Simulation summary

Within r2SCAN+rVV10, Pca2₁ HfO₂ with 12.5% Gd on cation sites, compensated by vacancies on 3.12% of O sites ((111) film, εxx = εyy = -2%, single SQS cell (Hf₂₈Gd₄O₆₂)) (remark: not checked against measurements) is found to have an average clamped static dielectric constant of 20.8, an out-of-plane static dielectric constant at fixed strain of 22.0, an ε∞ (mean) of 4.63, a κ along the long axis a (static, fixed strain) of 18.8, an ε22(0), electronic plus ionic, at fixed strain of 21.5 and a static dielectric tensor component ε33 at fixed strain, with 3 along the polar axis c of 22.2.
The reaction BCl3(g) → BCl2* + Cl* (dissociative adsorption; the two halves go to neighbouring atoms of two dimers in one row) at whichever two nearby dimer atoms give the lowest path (bare Si and bare Si) on bare Si(001)-2×1 surface (surface cell area 2.36 nm²) was studied in HSE06-D3(BJ)//r2SCAN+rVV10 (remark: not checked against measurements), where its adsorption energy prior to reaction, negative for binding equals -1.28 eV and its product energy referenced to the separated reactants, at the energetically preferred site found equals -2.45 eV.